With transition-state theory on ωB97M-V//r2SCAN+rVV10, we obtain for the reaction N-[C2H6ClSi]* + Ru(EtCp)2 → N-Ru(EtCp)* + [C2H6ClSi]EtCp (Ru(EtCp)2 = bis(ethylcyclopentadienyl)ruthenium) at a full inhibitor layer of dichlorodimethylsilane (bound by SiMe2Cl2 + H* → SiC2H6Cl* + HCl; 2.6 per nm²) on a-Si$_3$N$_4$ with 4.3 NH$_2$/nm² and 4.3 NH/nm² (at a gas pressure of 10 Pa, in a 1.16 nm² simulation cell) (remark: not checked against measurements; from a constrained structure, not a true saddle; its edge-sharing tetrahedra may be unusually reactive; one patch of a glass that a learned potential made; the slab has a lower form; with estimated vibrations) a log10 of the forward rate constant from the adsorbed state (s⁻¹) at 250 °C of -47.0.

Calculations on the reaction C5H13O2Si* + H2O → C5H14O3Si + H* at a full inhibitor layer of trimethoxy(propyl)silane (bound by Si(nPr)(OMe)3 + H* → SiC5H13O2* + CH4O; 2.0 per nm²) on a-TiO$_2$ with a surface OH coverage of 4.1 per nm² (at a gas pressure of 10 Pa, in a 1.46 nm² simulation cell) with transition-state theory on ωB97M-V//r2SCAN+rVV10 (remark: r2SCAN+rVV10 missed its lab check on layers' densities and losses; one patch of a glass that a learned potential made; the reference surface relaxed to a lower form) yield a log10 of the forward rate constant from the adsorbed state (s⁻¹) at 250 °C of -6.1.

With transition-state theory on rev-vdW-DF2//r2SCAN+rVV10, we obtain for the reaction CoCp2 → Co(C5H5)* + C5H5* (CoCp2 = bis(cyclopentadienyl)cobalt) at a full inhibitor layer of aniline (bound by aniline → C6H6N* + ½ H2; 5.4 per nm²), less one molecule per cell, on clean (111) surface of copper (at a gas pressure of 10 Pa, in a 1.48 nm² simulation cell) (remark: not checked against measurements; a surface atom is drawn up, over an unknown barrier; from a constrained structure, not a true saddle; with estimated vibrations) a log10 of the forward rate constant from the adsorbed state (s⁻¹) at 250 °C of -27.3.

Calculations on the reaction Si2Cl6 → Si2Cl6* (between the inhibitors) at a full inhibitor layer of (dimethylamino)trimethylsilane (bound by SiMe3(NMe2) → SiC5H14N* + ½ H2; 2.0 per nm²) on clean (110) surface of tungsten (at a gas pressure of 10 Pa, in a 1.48 nm² simulation cell) with transition-state theory on rev-vdW-DF2//r2SCAN+rVV10 (remark: not checked against measurements; from a constrained structure, not a true saddle; the inhibitors move aside, over an unknown barrier; the top may be a constrained point on the way into the layer; with estimated vibrations) yield a log10 of the forward rate constant from the adsorbed state (s⁻¹) at 400 °C of 2.4.

With transition-state theory on optB88-vdW//r2SCAN+rVV10, we obtain for the reaction O-H* + HfCp2Me2 → O-Hf(C5H5)Me2* + CpH (HfCp2Me2 = bis(cyclopentadienyl)dimethylhafnium) at a full inhibitor layer of aniline (bound by aniline + OH* → C6H6N* + H2O; 4.2 per nm²) on a-HfO$_2$ with a surface OH coverage of 6.7 per nm² (at a gas pressure of 10 Pa, in a 1.19 nm² simulation cell) (remark: not checked against measurements; from a constrained structure, not a true saddle; one patch of a glass that a learned potential made; with estimated vibrations) a log10 of the forward rate constant from the adsorbed state (s⁻¹) at 250 °C of -45.4.

Calculations on the reaction O-[C3H9Si]* + RuCp2 → O-Ru(C5H5)* + [C3H9Si]C5H5 (RuCp2 = bis(cyclopentadienyl)ruthenium) at a full inhibitor layer of (dimethylamino)trimethylsilane (bound by SiMe3(NMe2) + H* → SiC3H9* + C2H7N; 2.8 per nm²), less one molecule per cell, on amorphous SiO2 with 4.1 OH per nm² (1.45 nm² cell, gas at 10 Pa) with transition-state theory on ωB97M-V//r2SCAN+rVV10 (remark: not checked against measurements; a higher saddle may lie on the way; an unconfirmed saddle; one patch of a glass that a learned potential made; the slab has a lower form; with estimated vibrations) yield a log10 of the forward rate constant from the adsorbed state (s⁻¹) at 250 °C of -28.0.

Calculations on the reaction RuCpEt(CO)2 → Ru(C5H5)(CO)2* + Et* (opening one of the surface's Si-Si bonds; RuCpEt(CO)2 = dicarbonyl(cyclopentadienyl)(ethyl)ruthenium) on H/Si(100)-(2×1) at one H per dimer atom (at a gas pressure of 10 Pa, in a 1.18 nm² simulation cell) with transition-state theory on optB88-vdW//r2SCAN+rVV10 (remark: r2SCAN+rVV10 missed its lab check on sticking probabilities; with estimated vibrations) yield a log10 of the forward rate constant from the adsorbed state (s⁻¹) at 250 °C of -6.7.

Calculations on the reaction triazole → C2H2N3* + H* (by N-H scission; triazole = 1,2,4-triazole) on a-Al$_2$O$_3$ with a surface OH coverage of 7.2 per nm² (at a gas pressure of 10 Pa, in a 1.11 nm² simulation cell) with transition-state theory on HSE06-D3(BJ)//r2SCAN+rVV10 (remark: r2SCAN+rVV10 missed its lab check on sticking probabilities; includes a surface proton's move; one patch of a glass that a learned potential made; other bonds change too; the slab has a lower form; with estimated vibrations) yield a log10 of the forward rate constant from the adsorbed state (s⁻¹) at 250 °C of 4.1.